DFT results

According to r2SCAN+rVV10, the reaction Al* + F* + Zn(C2H5)2(g) → Al(C2H5)* + ZnF(C2H5)(g) at a top Al atom (originally bonded to 5 F) on α-AlF3, (11-20) surface (1.39 nm² surface cell) (remark: not checked against measurements) has a reaction energy of ligand uptake of 0.57 eV.
At the r2SCAN+rVV10//rev-vdW-DF2 level, the reaction Ir(C2H4)2(Cp)* → Ir(cyclo[CCHCHCHCH])(C2H4)2* + H* on Ir(111) precovered with 3.7 NH per nm² (surface cell area 1.61 nm²) (remark: the same calculation in rev-vdW-DF2 missed its lab check on clean surfaces' barriers; the layer has a lower arrangement that the search missed; the layer rearranges into a lower form than its reference; the search may have missed a lower arrangement of the layer; any barrier to entering the layer is left out) shows a saddle-point energy with respect to the gaseous reactant of -0.90 eV.
According to PBEsol on rescaled r2SCAN geometries, the V_Nb–O complex in trigonal Nb2N [P-31m] (O coordination: 5 Nb + 2 N, incl. E_f(V_Nb) vs. elemental Nb, O source: H2O, H2 released) (remark: not checked against measurements) has a dissolution energy neglecting zero-point vibrations of 2.02 eV and a zero-point-corrected dissolution energy (zero-point term from r²SCAN) of 1.81 eV.
At the r2SCAN on HSE06 geometries level, a Bi_La center in hexagonal La2O3 (charge +1, spin 1/2, about C3v symmetry, nucleus: O with 1 Bi at 2.14 Å and 3 La at 2.42 to 2.43 Å, 2.75 Å from the atom with the most spin) (remark: this charge is never the stable one; in a test radical the isotropic part was over 25% off the all-electron value) shows an isotropic part of the ¹⁷O hyperfine tensor of 4.10 MHz and a ¹⁷O anisotropic hfi parameter (A∥ − a)/2 of -1.12 MHz.
At the r2SCAN level, N_O–Al_Y in C-type Y2O3 (charge 0, C1 symmetry, local vibrational mode: the highest of 2) (remark: its lab check passed, but had no case like this; may lie within the host's longitudinal optical band) shows a wave number within the harmonic approximation of 645 cm^-1 and a harmonic vibrational frequency with the defect's ¹⁴N replaced by ¹⁵N of 645 cm^-1.
According to HSE06, Ti_Si–Si_C in 4H-SiC (minimum-energy configuration at every charge state) (remark: not checked against measurements) has a transition level ε(0/+1) measured from the VBM of 0.72 eV, a shift per unit pressure of the (+1/0) defect level measured from the valence band edge, E_T − E_V of 5 meV/GPa and a pressure coefficient of the (+1/0) transition level relative to the conduction band, as depth below the CBM of -3 meV/GPa.
At the TASK on r2SCAN+rVV10 geometries level, a shorted capacitor of wurtzite Al0.67Sc0.33N (0001) on Pt(111) and under Zr-ended ZrN(111) (8 cation planes thick, ordered alloy with zigzag chains of the rarer cation, fcc Pt and rock-salt ZrN strained to fit the film, abrupt single-domain model, at the bottom electrode) (remark: the same calculation in r2SCAN+rVV10 missed its lab check; includes any change in the interface's bonding) shows a change in electron Schottky barrier height on polarization reversal (P away from minus toward the electrode) of -0.60 eV.
According to HSE06, Na_Mg–Li_Mg in periclase (MgO) (charge 0, spin 1, about C2v symmetry, nucleus: Li with 4 O at 1.96 to 2.11 Å, part of the defect, 2.4 Å from the atom with the most spin) (remark: HSE06, which gave the structure, may spread the hole too far) has a ⁷Li isotropic hyperfine coupling constant of -4.07 MHz, a lithium-7 axial hyperfine parameter (A∥ − a_iso)/2 of -0.71 MHz, an e²qQ/h for ⁷Li of -0.12 MHz, a Voronoi spin population of the atom of -0.001 electrons, a PAW-sphere s spin population of the atom of -0.001 electrons and a net p-electron spin within the atom's projector augmented-wave sphere of -0.001 electrons.
According to RPBE//rev-vdW-DF2, the reaction Rh(acac)2* → Rh(acac)* + acac* on Rh(100) (acac: acetylacetonate) (remark: DFT didn't follow the whole path) has a reaction barrier measured from the adsorbed reactant of 0.43 eV.
According to rev-vdW-DF2//r2SCAN+rVV10, Ta(NtBu)(NEt2)3 adsorbed on bare rutile SnO2(110) (adsorbed as the whole molecule, 0.58 per square nanometre) (remark: not checked against measurements; the gap nearly closes, so it's sensitive to the cell and method; depends on the slab's thickness) has an energy of adsorption, negative when adsorption is favorable of -2.78 eV.
At the rev-vdW-DF2 level, the reaction AlCl3* → AlCl2* + Cl* on Al/Co-terminated CoAl(110) precovered with 17.6 Co per nm² (0.91 nm² cell) (remark: this method missed its lab check on clean surfaces' barriers; no saddle was found on the path; the clean surface's value is doubtful; further bonds break past the saddle) shows a shift in the gas-referenced energy maximum of the proposed path relative to the clean surface of -0.40 eV.
According to optB86b-vdW on r2SCAN geometries, a Sb_C center in cubic HfC [Fm-3m] (remark: not checked against measurements) has a dissolution energy of Sb with bulk Sb and diamond as reference states of 6.09 eV.
At the r2SCAN level, (Si, Ce) co-doped monoclinic Hf0.5Zr0.5O2 (P21/c) with 6.25% Si and 6.25% Ce on the cation sites (zero pressure, one Hf14Zr14Si2Ce2O64 SQS) (remark: not checked against measurements) shows a tr(ε_∞)/3 of 4.71.
According to PBEsol on r2SCAN geometries, a Fe_i center in orthorhombic RhSi [Pnma] (remark: not checked against measurements) has an E_sol(Fe) vs. bulk Fe of 2.18 eV.
At the r2SCAN level, an extra Re atom in amorphous Zr41Si11N48 (relaxed from the largest voids, mean over sites) (remark: not checked against measurements; a learned potential made the glass) shows a solution energy with bulk rhenium as the reference state of 1.73 eV.
At the HSE06 on r2SCAN geometries level, an O atom (bonded to 3 Ga; 2.09 Å from the defect) at an O vacancy with one H 3.9 Å away (charge -1; as H on metal; the missing O was bonded to 1 Ga and 3 Zn; the metals nearest to the vacant site are Ga at 1.6 Å, Zn at 1.6 Å, Ga at 2.0 Å, Ga at 3.2 Å and Ga at 3.3 Å) in amorphous In-Ga-Zn oxide (In:Ga:Zn = 1:3:2) (remark: such values missed their lab check; a learned potential made the glass; it may ionize in a larger cell; metals trap two of the electrons, and in HSE06 such forms are almost never as stable as charge +1) shows a ¹⁷O C_Q of 5.24 MHz.